Calculated properties

Compound, Space group, Theory, Result
AlZn₅Rh₆, "Cmmm, orthorhombic", r2SCAN, principal EFG component Vzz at the Al site 0.11 ×10²¹ V/m²; electric field gradient asymmetry η at the aluminum nucleus 0.31; size of the Al NMR quadrupolar coupling CQ 0.395 MHz; highest-frequency Al NQR line 0.116 MHz
C₁₀H₁₅N₃O₄, "Pc, monoclinic", r²SCAN+rVV10, calculated band gap 1.95 eV
Ga₄Ag₄Y₃, "Immm, orthorhombic", r2SCAN, "number of electrons in occupied 4d states per Y atom 2.1; yttrium 4d band centre (filled states only, Fermi level at zero) -2.26 eV; number of electrons in occupied 4d states per Ag atom 9.7; silver 4d band centre (filled states only, Fermi level at zero) -5.28 eV; number of electrons in occupied 4s states per Ga atom 1.2; gallium 4s band centre (filled states only, Fermi level at zero) -6.61 eV"
Rh₆WSb, "P4/mmm, tetragonal", r2SCAN, imaginary part of the interband dielectric function at 0.5 eV 27; imaginary part of the interband dielectric function at 0.75 eV 27; imaginary part of the interband dielectric function at 1 eV 50; imaginary part of the interband dielectric function at 1.25 eV 53; imaginary part of the interband dielectric function at 1.5 eV 67; imaginary part of the interband dielectric function at 2 eV 53
Nb₂MgSe₄, "C2/m, monoclinic", r2SCAN, nearest-neighbour Nb–Se distance 2.59 Å; nearest-neighbour Mg–Se distance 2.67 Å
In₂Co₃V, "P4/mmm, tetragonal", r2SCAN, principal EFG component Vzz at the V site 2.69 ×10²¹ V/m²; electric field gradient asymmetry η at the vanadium nucleus 0.00; size of the V NMR quadrupolar coupling CQ 3.38 MHz; highest-frequency V NQR line 0.724 MHz; principal EFG component Vzz at the In site -4.33 ×10²¹ V/m²; electric field gradient asymmetry η at the indium nucleus 0.00
Sn₃GaSr, "C2/m, monoclinic", r2SCAN, mean Bader basin volume V_Bader of Sr 20.8 Å³; mean Bader basin volume V_Bader of Ga 24.1 Å³; mean Bader basin volume V_Bader of Sn 31.5 Å³
SnNb₄C₂Te, "P6̄m2, hexagonal", r2SCAN, nearest-neighbour Nb–C distance 2.22 Å; nearest-neighbour Nb–Te distance 2.92 Å; nearest-neighbour Nb–Sn distance 2.99 Å